Simulation summary

reaction RuO(dmpd)* → Ru(dmpd)* + O* on Ru(10-15), dmpd: 2,4-dimethylpentadienyl | rev-vdW-DF2 (remark: the barrier may be too low, as DFT didn't follow the whole path) | Ru-O bond length in the transition state (breaking bond): 2.40 angstrom | imaginary frequency of the transition state (magnitude, rigid slab): 145 cm⁻¹ | q_ads(TS), net Bader charge: -1.03 e | ZPE correction to E_a,fwd: -0.03 eV